Simulation summary

1. NaAl₂As₂ [R3̄m], lattice fixed to that of NaSn₂As₂: LDA density of states N(E) averaged over approximately E_F ± 0.2 eV 0.288 states/eV per atom